DFT results

With PBEsol, we obtain for a 6-atom tungsten cluster adsorbed on the α-cristobalite SiO2(101) surface bearing 2.4 trimethylsiloxy and 2.4 OH groups per nm² (lowest form found, unreacted with the surface) (remark: the same calculation in r2SCAN+rVV10 missed its lab check; may include a change of the surface itself; an atom lies within the surface; rests on an intact structure that is metastable against reacting with the surface) an energy per atom above the bulk-metal reference of 3.59 eV, a binding energy per atom relative to free atoms (positive = bound) of 5.55 eV and an energy cost of dividing into two surface-bound clusters with 4 and 2 atoms of 7.54 eV.

With PBEsol on HSE06 geometries, we obtain for Li on Ga's site next to Mn on Ga's site in wurtzite GaN [P63mc] (charge 0, spin 1, about Cs symmetry, nucleus: Li with 4 N at 1.98 to 2.27 Å, part of the defect, 3.24 Å from the atom with the most spin) a ⁷Li isotropic hyperfine coupling constant of 0.46 MHz, a dipolar HFCC A_dip of ⁷Li (A∥ = A_iso + 2A_dip) of 0.85 MHz, a ⁷Li quadrupolar coupling constant CQ of -0.25 MHz and a spin-up minus spin-down electron count in the atom's Voronoi cell of 0.004 electrons.

With optB88-vdW//rev-vdW-DF2, we obtain for the reaction Pt(CH3)2(CO)2* → Pt(CH2)(CH3)(CO)2* + H* on Si-terminated PtSi(011) (axes b < a < c) precovered with 2.5 H per nm² (1.58 nm² cell) (remark: the same calculation in rev-vdW-DF2 missed its lab check on clean surfaces' barriers; it may split as it lands) a transition-state energy relative to the adsorbed reactant of 1.46 eV.

With LAK on r²SCAN geometries, we obtain for a Zn atom (bonded to 4 O; 3.70 Å from the defect) at an O vacancy holding two H (charge 0; as two H on metals; the missing O was bonded to 1 In, 1 Ga and 1 Zn; nearest metals Ga at 1.8 Å, Zn at 1.9 Å, In at 2.2 Å, Ga at 3.2 Å and Ga at 3.5 Å) in amorphous In-Ga-Zn oxide (In:Ga:Zn = 3:2:1) (remark: such values missed their lab check; a learned potential made the glass) a ⁶⁷Zn quadrupolar coupling constant C_Q of -19.4 MHz.